Compound & Space group & System & Functional & Remark & Result & experiment \\
\hline
Mg2Sc3Pd3 & No. 193 & neutral Pd-on-Mg antisite (Pd_Mg), 32-atom cell, from the pure elements & HSE06 & doubtful: it includes the strain energy of another functional's geometry & defect formation enthalpy ΔHf -0.70 eV & - \\
C40 NbGe2 & - & (0001) surface, 13.5 Å film & WC+SOC & - & E_vac − EF 4.30 eV & - \\
SrLaPt2P2 & No. 194 & neutral interstitial Pt (Pt_i), 48-atom cell, from the pure elements & SOGGA & doubtful: it includes the strain energy of another functional's geometry & defect formation enthalpy ΔHf 0.77 eV & - \\
LuCu2Si2 & No. 139 & (100) surface, 3.9 Å film & HSEsol+SOC & - & calculated band gap 0.00 eV & bulk LuCu2Si2 (I4/mmm): band gap 0 eV (a metal, no gap) \\